Calculated properties

Task: estimate the RPBE ΔSCF on r2SCAN+rVV10 geometries result for a C atom (in C2H5Zn; bonded to 2 H, C and Zn) of reacted ZnEt2 (split into C2H5Zn (on Al) and C2H5 (on Al)) on adsorbate-free Al (111) facet (surface coverage 0.91 nm⁻²) (remark: its lab check passed, but had no case like this; other products may be lower).
Answer: binding energy of the C 1s photoemission line (zero at the Fermi level, calibrated using one measured line) 283.42 eV

Q: What does DFT (r2SCAN) give for glide on (01$\bar{1}$0) with slip vector 1/3[2$\bar{1}$$\bar{1}$0] in V$_2$AlC (P6$_3$/mmc) (d = 0.83 Å between the atomic planes on either side of the cut)?
A: The magnitude of the slip vector is 2.886 angstrom.

Q: What does r2SCAN+rVV10//rev-vdW-DF2 give for the reaction RuO(dmbd)* → RuO* + dmbd* on Ru(10-15) (dmbd: 2,3-dimethylbutadiene) (remark: the same calculation in rev-vdW-DF2 missed its lab check)?
A: The forward activation barrier from the adsorbed reactant is 0.29 eV.

Q: What does PBEsol on r2SCAN+rVV10 geometries give for the perovskite phase of CaHfO$_3$ ((001) epitaxial film at a biaxial misfit strain of -2%, P21/m phase, pseudocubic axes chosen so that a ≤ b) (remark: not checked against measurements)?
A: The avg. O Born effective charge (BEC, aa component) is -2.71 e, the site-averaged b-axis Born effective charge of oxygen is -2.63 e and the ⟨Z*$_{cc}$⟩ of O is -2.68 e.

Q: What does HSE06-D3(BJ)//r2SCAN+rVV10 give for the reaction PH2* + H* → PH* + H2(g) (elimination from an adsorbed fragment; the group's H leaves with the other site's H, and its P atom bonds to that site) at two neighbouring atoms of a step's edge (Si-PH2 and Si-H) on stepped Si(001)-(2×1) with nonrebonded SB steps, H-terminated except at the reaction site (surface cell area 4.73 nm²) (remark: not checked against measurements)?
A: The E$_a$ is 2.35 eV and the E$_b$,rev referenced to the adsorbed products is 1.19 eV.

Q: What does DFT (r2SCAN) give for mercury incorporated on the silicon sublattice (HgSi) in quartz (SiO$_2$) (P3$_2$21) (lowest-energy configuration for each charge state) (remark: the supercell may bias an open shell's anisotropy; not checked against measurements)?
A: The lowest principal value of the force dipole tensor at defect charge q = -1, Fermi level at the top of the valence band (positive when it dilates the crystal) is 2.0 eV, the intermediate principal component of the defect elastic dipole in charge state -1, Fermi energy at the valence-band maximum, positive for a defect that expands the host is 3.8 eV and the P$_1$ in the -1 charge state for E$_F$ = E$_v$ (elastic dipole principal values ordered P$_1$ ≥ P$_2$ ≥ P$_3$, positive for dilatation of the crystal) is 9.5 eV.

Q: What does hybrid DFT (HSE06) give for the nitrogen–titanium complex (N$_{i}$–Ti$_{Hf}$) in m-HfO$_2$ (lowest-energy configuration for each charge state) (remark: not checked against measurements)?
A: The variation in defect formation energy with Fermi level at the top of the valence band, charge state -1, isotropic volume change of -1.5% is 71 meV, the variation in defect formation energy with Fermi level at the top of the valence band, charge state -1, isotropic volume change of +1.5% is -38 meV, the change in defect formation energy at -2% biaxial strain in the (001) plane for charge state -1, with the Fermi level at the VBM is -103 meV, the change in defect formation energy at +2% biaxial strain in the (001) plane for charge state -1, with the Fermi level at the VBM is 142 meV, the strain-induced shift in formation energy for charge state q = -1 with E$_F$ at the valence band maximum, uniaxial stress along [100], ε = -1% is 46 meV and the strain-induced shift in formation energy for charge state q = -1 with E$_F$ at the valence band maximum, uniaxial stress along [100], ε = +1% is -38 meV.

Q: What does transition-state theory on r2SCAN+rVV10 give for the reaction MoO2(acac)2 → MoO2(acac)* + acac* (MoO2(acac)2 = bis(acetylacetonato)dioxomolybdenum) on W native oxide, modeled as a-WO$_3$ with 4.1 OH/nm² (supercell area 1.46 nm², p$_{gas}$ = 10 Pa) (remark: this method missed its lab check on sticking probabilities; from a constrained structure, not a true saddle; one patch of a glass that a learned potential made; with estimated vibrations)?
A: The Arrhenius activation energy referenced to the adsorbed state at 250 °C is 1.71 eV, the log10 of the attempt frequency for reaction from the adsorbed state in s⁻¹ at 250 °C is 11.1, the log10 of the rate constant from the adsorbed state in s⁻¹ at 250 °C is -5.4, the log10 k$_r$ (reverse reaction, k$_r$ in s⁻¹) at 250 °C is -8.7 and the decadic logarithm of the reaction probability per incident molecule at 250 °C is -11.3.

Task: estimate the r2SCAN+rVV10 result for a shorted capacitor of wurtzite AlN (0001) between Ti-ended TiN(111) electrodes (12 cation planes thick, rock-salt TiN strained to fit the film, abrupt single-domain model, planes counted from the interface that the polarization points away from) (remark: not checked against measurements).
Answer: polar cation–anion offset (out of plane, cation plane no. 7) 0.59 angstrom, polar cation–anion offset (out of plane, cation plane no. 8) 0.59 angstrom, polar cation–anion offset (out of plane, cation plane no. 9) 0.59 angstrom, polar cation–anion offset (out of plane, cation plane no. 10) 0.59 angstrom, polar cation–anion offset (out of plane, cation plane no. 11) 0.59 angstrom and polar cation–anion offset (out of plane, cation plane no. 12) 0.63 angstrom

Task: estimate the DFT (r2SCAN) result for the full screw dislocation in BP (F$\bar{4}$3m) (Burgers vector 1/2⟨110⟩, line along ⟨110⟩, core structure: glide set, reconstructed with a double period, dipole array with cores 16 Å apart) (remark: not checked against measurements).
Answer: min. core bond angle 90 degrees, widest bond angle at the dislocation core 127 degrees, minimum relative change in atomic Voronoi volume at the dislocation core, relative to bulk -4.2 % and upper limit of the per-atom Voronoi volume change with respect to the perfect crystal, core region 14.0 %

Task: estimate the DFT (r2SCAN) result for the magnesium–carbon complex (MgSi–CSi) in beta-Si$_3$N$_4$ (charge 0, C1 symmetry, local vibrational mode: the 3rd highest of 4 found about its light atoms, mostly of atoms other than the defect's C, in a phonon gap) (remark: further local modes may be missing).
Answer: normalized kinetic energy distribution (KED) weight in the mode for a neighboring N atom 1.42 Å away from the defect's C 0.03

Task: estimate the LAK on r2SCAN geometries result for a Zn atom (bonded to 4 O; 3.97 Å from the defect) at an O vacancy (charge +2; the missing O was bonded to 1 In, 1 Ga and 2 Zn; nearest metals Ga at 2.4 Å, In at 2.5 Å, Zn at 2.5 Å, Zn at 2.8 Å and Ga at 3.2 Å) in a-InGaZnO$_4$ at a low density of 5.53 g/cm³ (remark: such values missed their lab check; a learned potential made the glass; the sign means little, as η is near 1).
Answer: ⁶⁷Zn NMR quadrupolar coupling parameter C_Q 16.4 MHz

Q: What does r2SCAN+rVV10//rev-vdW-DF2 give for the dissociation step *CHCCCHO → *CCCHO + *CH on the (110) facet of Mo (remark: the same calculation in rev-vdW-DF2 missed its lab check)?
A: The forward activation barrier from the adsorbed reactant is 0.74 eV.

Task: estimate the binary-encounter-Bethe (BEB) theory on Hartree-Fock orbitals with an ωB97M-V threshold result for gaseous Hf(NH2)(NMe2)3 (name: amidotris(dimethylamido)hafnium) (remark: not checked against measurements; Hartree-Fock's electronic state may differ from DFT's).
Answer: peak total electron-impact ionisation cross-section 30.2 Å² and energy of the electron-impact ionisation cross-section maximum 76 eV

Q: What does r2SCAN-D4//ωB97X-D3(BJ) give for the fragmentation of gaseous GeF(NH$_2$) into GeF and NH$_2$⁻ upon electron capture (remark: not checked against measurements)?
A: The minimum energy thermochemically required for the reaction at 0 K is 3.24 eV.

Q: What does DFT (r2SCAN) give for an O atom (bonded to 2 In and 1 Ga; to 3 In and 1 Ga without the defect; 2.02 Å from the defect) at interstitial H (charge -1; as a hydroxyl; nearest metals In at 2.5 Å, In at 2.7 Å, In at 2.7 Å, In at 2.7 Å and In at 2.8 Å) in amorphous indium gallium oxide with an atomic In:Ga ratio of 3:1 (remark: such values missed their lab check; a learned potential made the glass; it may ionize in a larger cell; metals trap two of the electrons, and in HSE06 such forms are almost never as stable as charge +1)?
A: The ¹⁷O quadrupolar coupling constant C_Q is 4.01 MHz and the EFG asymmetry parameter η is 0.23.

Q: What does optB88-vdW//rev-vdW-DF2 give for splitting of surface-bound IrO(acac) into IrO* and acac* at Ir(211) (acac: acetylacetonate) (remark: this method puts whole depositions too far uphill)?
A: The ΔE$_{rxn}$ (species adsorbed separately) is -0.63 eV.

Q: What does r2SCAN+rVV10 give for Cr(CO)$_6$ on clean RuAl(110) (adsorbed as the whole molecule, 1.00 per square nanometre) (remark: at best metastable, as a reacted form is lower in r2SCAN+rVV10)?
A: The substrate deformation energy E$_{def}$,sub is 0.63 eV, the energy cost of distorting the adsorbate from its free geometry to its adsorbed geometry is 5.82 eV, the interaction energy (E$_{int}$) of the distorted fragments, adsorbate and surface is -10.01 eV and the non-local van der Waals contribution to the adsorption energy is -0.94 eV.

Q: What does rev-vdW-DF2 give for CH$_3$C(CH)O on the mixed nickel/silicon-terminated NiSi (111) surface?
A: The minimum bond length from adsorbed-species carbon to surface silicon is 1.95 angstrom, the minimum bond length from adsorbed-species oxygen to surface silicon is 1.75 angstrom, the maximum C–H bond distance in the adsorbate is 1.10 angstrom, the longest C-C bond length in the adsorbate is 1.49 angstrom and the C–O bond distance in the adsorbate is 1.32 angstrom.

Q: What does HSE06 (partly with r2SCAN force constants) + T-matrix and Boltzmann transport give for fluorine incorporated on the antimony sublattice (FSb) in GaSb-I (uncharged, F shifted off its lattice site, akin to an interstitial next to a vacancy, 1E20 defects per cm³) (remark: the same calculation in r2SCAN missed its lab check; from a small supercell, whose images affect the defect strongly)?
A: The average defect scattering rate of 0.5 THz phonons from the force-constant difference alone is 0.31 ns⁻¹, the average defect scattering rate of 1 THz phonons from the force-constant difference alone is 10 ns⁻¹, the average defect scattering rate of 1.5 THz phonons from the force-constant difference alone is 89 ns⁻¹, the average defect scattering rate of 2 THz phonons from the force-constant difference alone is 86 ns⁻¹ and the average defect scattering rate of 3 THz phonons from the force-constant difference alone is 180 ns⁻¹.

Task: estimate the HSE06 on r2SCAN+rVV10 geometries result for rock salt AlN with Ca on 33.3% of the cation sites and V on 16.7% of the cation sites (stress-free, one quasi-random Al24Ca16V8N48 cell) (remark: the same calculation in r2SCAN+rVV10 missed its lab check).
Answer: energy relative to the wurtzite-type (B4) structure 137.9 meV per formula unit

Task: estimate the PBE0-D3(BJ)/SMD//B3LYP-D4 result for aqueous hydrolysis of the silicon–nitrogen bond by H2O in silicon nitride modeled as the SiH(OH)$_2$-NHSiH$_3$ cluster (neat H₂O, direct path not via an adduct, 3 added explicit H₂O) (remark: this method missed its lab check).
Answer: ΔG of the reactant complex vs. separated reactants (25 °C) 10.0 kJ/mol, Gibbs energy at 25 °C of the activated complex (formation of Si–O, rupture of Si–N, 3 hydrogen transfers) taking the separated reactants as zero 79.3 kJ/mol and relative Gibbs energy of the post-reaction complex (25 °C, separated reactants as zero) -21.0 kJ/mol

Task: estimate the ωB97M-V//ωB97X-D3(BJ) result for the addition reaction MoO$_2$I$_2$ + SiH$_2$Cl$_2$ → MoO(SiH$_2$ClO)ClI$_2$ in the gas phase (remark: not checked against measurements).
Answer: enthalpy of activation at 298 K (singlet pathway, from separated reactants) 75.4 kJ/mol

Q: What does transition-state theory on optB88-vdW//r2SCAN+rVV10 give for the reaction HfCp(OMe)3 → Hf(C5H5)(OMe)2* + OMe* (HfCp(OMe)3 = (cyclopentadienyl)trimethoxohafnium) on amorphous Al$_2$O$_3$ surface with an OH density of 7.2 nm⁻² (supercell area 1.11 nm², p$_{gas}$ = 10 Pa) (remark: r2SCAN+rVV10 missed its lab check on sticking probabilities; a lower path may exist; crowded by its periodic images; one patch of a glass that a learned potential made; the product can fall back, so it assumes a further step that takes 1 s; the slab has a lower form; with estimated vibrations)?
A: The log10 of the net rate per site in s⁻¹ at 150 °C, ignoring competing reactions is -4.0, the log10 of the net rate per site in s⁻¹ at 250 °C, ignoring competing reactions is -4.1, the log10 of the net rate per site in s⁻¹ at 350 °C, ignoring competing reactions is -6.5 and the log10 of the net rate per site in s⁻¹ at 450 °C, ignoring competing reactions is -8.2.

Task: estimate the r2SCAN+rVV10 result for an unsupported 6-cation-layer (001) slab cleaved from ferroelectric o-Hf$_{0.5}$Zr$_{0.5}$O$_2$ (Pca21) (c-axis polarization, Hf and Zr occupying alternate planes, 1×2 lateral cell, adsorbed OH⁻ on the positive face and H⁺ on the negative face, each at a coverage of 2 per 53 Å²) (remark: not checked against measurements).
Answer: interlayer separation Δz between cation planes 1 and 2 (plane 1 at the positive polar surface) 2.417 angstrom, interlayer separation Δz between cation planes 2 and 3 (plane 1 at the positive polar surface) 2.521 angstrom, interlayer separation Δz between cation planes 3 and 4 (plane 1 at the positive polar surface) 2.514 angstrom, interlayer separation Δz between cation planes 4 and 5 (plane 1 at the positive polar surface) 2.546 angstrom and interlayer separation Δz between cation planes 5 and 6 (plane 1 at the positive polar surface) 2.562 angstrom

Task: estimate the HSE06 on r2SCAN geometries result for an O atom (of a hydroxyl; neighbours Zn at 1.91 Å (which has 4 O), Zn at 2.03 Å (4 O), In at 2.28 Å (6 O); H at 1.017 Å; 1.02 Å from the defect) at interstitial H (charge -1; as a hydroxyl; nearest metals Zn at 2.4 Å, In at 2.5 Å, Zn at 2.7 Å, Zn at 2.7 Å and In at 2.9 Å) in amorphous In-Ga-Zn-O (In:Ga:Zn = 2:1:2) (remark: such values missed their lab check; a learned potential made the glass; metals trap two of the electrons, and in HSE06 such forms are almost never as stable as charge +1; includes a lasting rearrangement of the glass).
Answer: ¹⁷O quadrupolar coupling constant C_Q -4.52 MHz and EFG asymmetry parameter η 0.89

Q: What does ωB97M-V//ωB97X-D3(BJ) give for the gas-phase dissociation MoBr(CO)⁻ → Mo(CO) + Br⁻ (remark: not checked against measurements)?
A: The dissociation energy at 0 K is 2.39 eV.

Q: What does B2GP-PLYP-D3(BJ)//ωB97X-D3(BJ) give for the gas-phase dissociative electron attachment e⁻ + Sr(C5Me5)2 → Sr(C5Me5) + C5Me5⁻ (remark: not checked against measurements)?
A: The minimum energy thermochemically required for the reaction at 0 K is 2.24 eV.

Q: What does LAK on r2SCAN geometries give for ZnO in the P63mc structure containing 5.9×10²⁰ aluminum impurities per cubic centimeter on 1.39% of the zinc lattice positions (periodic dopants in the neutral charge state, lattice vectors of the r2SCAN-relaxed undoped host, spin-orbit effects omitted) (remark: not checked against measurements)?
A: The penetration of the Fermi level into the conduction band is 0.829 eV.

Task: estimate the r2SCAN+rVV10 on rescaled PBEsol geometries result for the solute element Ag at the (111)-oriented free surface of Ni (Fm$\bar{3}$m) (close-packed B step (triangular riser) of the non-reconstructed (332) vicinal face, 11.3 Å terrace width, Ag line density 1 per 7.3 Å of step) (remark: not checked against measurements).
Answer: terrace-to-step segregation energy (lowest-energy site on each, positive for enrichment at steps) 0.41 eV, shift in step-edge energy per unit length for terrace-to-step transfer of silver -56 meV/Å, log₁₀(θ$_{step}$/θ$_{terrace}$) for the most favorable step and terrace sites in the dilute Boltzmann limit at 25 °C 7.0, log₁₀(θ$_{step}$/θ$_{terrace}$) for the most favorable step and terrace sites in the dilute Boltzmann limit at 200 °C 4.4 and log₁₀(θ$_{step}$/θ$_{terrace}$) for the most favorable step and terrace sites in the dilute Boltzmann limit at 400 °C 3.1

Q: What does rev-vdW-DF2 give for the (0 0 1) HfSi surface (Pnma) (outer planes as cut: Hf/Si/Si/Hf at depths of 0.0/0.1/1.2/1.3 Å, axes: 6.9 × 3.8 × 5.2 Å) (remark: not checked against measurements)?
A: The surface energy is 2.1 J/m^2.

Task: estimate the RPBE + transition-state theory with r2SCAN vibrations result for the Ti vacancy on Si-terminated C49 TiSi2(021) (ideal cut) (remark: the same calculation in r2SCAN missed its lab check on pure metals' adatoms; its lowest form is Si vacancy plus Ti vacancy plus Si adatom; a lower path may exist; another, rearranged cut of this plane is lower; this ideal face wouldn't be stable in equilibrium).
Answer: log10 of the defect diffusivity perpendicular to [100] in cm²/s at 300 °C -24.6, log10 of the surface-layer thickness–diffusivity product for mass transport (δD, cm^3 s^-1), 100 °C, across [100], at exact stoichiometry -54.2, log10 of the surface-layer thickness–diffusivity product for mass transport (δD, cm^3 s^-1), 300 °C, across [100], at exact stoichiometry -37.9 and log10 of the surface-layer thickness–diffusivity product for mass transport (δD, cm^3 s^-1), 400 °C, across [100], at exact stoichiometry -33.4